First-principles data

When InGaZnO4 in the R3m structure with 11.1% Hf occupancy of the Zn positions (dopant density 1.4×10²¹ cm⁻³) (Ga/Zn layer-ordered crystal, periodic neutral dopants, pristine r2SCAN cell, no SOC) is calculated with TASK on r2SCAN geometries (remark: not checked against measurements), the E_F − E_C (rigid-band approximation, undoped host at the same electron concentration) is 1.793 eV and the rigid-band density of states at the Fermi level of the undoped host at the same electron concentration is 3.1e+21 per eV per cm³.

We ran LAK on r2SCAN geometries on 4H-SiC (P63mc) doped with phosphorus to 1.0×10²¹ cm⁻³ (2.08% of the silicon sites) (neutral impurity under periodic boundary conditions, cubic-like (k) site surrounded by 4 C, site-symmetry group 3m, cell held at the undoped r2SCAN lattice, without spin-orbit coupling) (remark: not checked against measurements; another form is close in energy, and other methods may prefer it) and found that its E_F − E_C (rigid-band approximation, undoped host at the same electron concentration) is 0.324 eV and its rigid-band density of states at the Fermi level of the undoped host at the same electron concentration is 6.7e+21 per eV per cm³.

When Si3Ge (space group P-4m2) in which As replaces 2.08% of the Si atoms (7.5×10²⁰ cm⁻³) (ordered alloy, periodic array of neutral dopants, site beside 2 Si and 2 Ge, at the undoped r2SCAN lattice, site symmetry mm2, no spin-orbit coupling) is calculated with LAK on r2SCAN geometries (remark: not checked against measurements; another form is close in energy, and other methods may prefer it; the sampled k-points may miss some valleys), the Fermi level position above the CBM is 0.328 eV.

When Te-substituted 3C-SiC (F-43m, 0.926% of the Si sublattice, dopant concentration 4.5×10²⁰ cm⁻³) (periodic charge-neutral doping, pristine r2SCAN lattice constants, SOC not included) is calculated with r2SCAN (remark: not checked against measurements), the electron Fermi energy (E_F − E_c) with the donors replaced by host atoms and their electrons compensated by jellium is 0.468 eV.